According to r2SCAN, Al2CoFe7Si6 (R-3m) has a shear modulus of elasticity of 168 GPa and a tensile modulus of 415 GPa. According to r2SCAN, Ac2O4Sr (I-42d) has an E_f of -3.35 eV per atom. According to r2SCAN+rVV10, WMoSe2S2 (P-6m2) has a K0 of 55 GPa. At the r2SCAN+rVV10 level, TaTe4Tl3 (I-43m) shows a theoretical density of 7.61 g/cm³, an E_hull (compound itself excluded from the hull) of 14 meV atom⁻¹ and an energy of cohesion of 3.53 eV per atom. According to Meep, on r2SCAN with the gap of VASP's r2SCAN, Hg2Te3Zn (I-4m2) (gap: own, wavelength: 248, period: 100, width: 30, height: 150) has an extinction ratio of the wire grid at 248 nm of 31.1 dB and a wire-grid polarizer transmittance at 248 nm of 44 %. At the r2SCAN+rVV10 level, NaBi3 (Pm-3m) shows a K0 of 47 GPa. At the r2SCAN level, N2Sc2Zr (P-3m1) shows an intrinsic resistivity at 300 K of 21.8 μΩ cm. According to r2SCAN+rVV10, Ba8Hf7O24Pt(10-11) (P-3m1) has a surface energy σ of 1.42 J m⁻². At the r2SCAN level, Co5CdIn10 (P2/m) shows a shear modulus of elasticity of 45 GPa and a tensile modulus of 116 GPa. According to r2SCAN, gallium antimonate (P-421m) has a theoretical density of 6.57 g/cm³, an E_hull (compound itself excluded from the hull) of -102 meV atom⁻¹ and an energy of cohesion of 4.59 eV per atom. In experiments on GaSbO4 (rutile, P42/mnm), the density is 6.54 g/cm³. At the HSE06 level, AlGaO4Zn (Imma) shows a computed Eg^dir of 5.16 eV. At the r2SCAN+rVV10 level, Ge3Pt4SnTe4(21-31) (R3) (remark: may be polar) shows a surface energy σ of 1.19 J m⁻². At the Boltzmann equation in PET-OMat, on a structure that the potential relaxed and DFT didn't level, nickel tantalate (P42/mnm) (temperature: 300) shows a direction-averaged lattice thermal conductivity at room temperature from the phonon BTE with a machine-learning interatomic potential of 6.15 W/m·K, a lattice contribution to the thermal conductivity at room temperature, maximum over all directions (Boltzmann transport, machine-learnt potential) of 6.42 W/m·K, a Boltzmann-transport lattice thermal conductivity κl along the poorest-conducting direction at room temperature from a machine-learned force field of 5.61 W/m·K, a lattice thermal conductivity anisotropy ratio κ_max/κ_min at room temperature (BTE, machine-learned potential) of 1.14, an isotopically pure mean κL at room temperature (MLIP, BTE) of 6.17 W/m·K and a phonon ⟨Γ/ω⟩ at room temperature (MLIP, BTE) of 3.23 %. According to r2SCAN, Co7GaNi8 (P4/mmm) has an E_f of -0.06 eV per atom. At the a model fitted to full electron-phonon transport (PBEsol, on bands fitted to HSE06's) level, copper aluminum disulfide (P-42c) shows an n-type PF_max (averaged over directions, model fitted to full electron-phonon matrix elements) of 8.5 μW/(cm K²). According to r2SCAN+rVV10, SnSiS4 (C2/m) has a shear modulus of elasticity of 19 GPa and a tensile modulus of 47 GPa.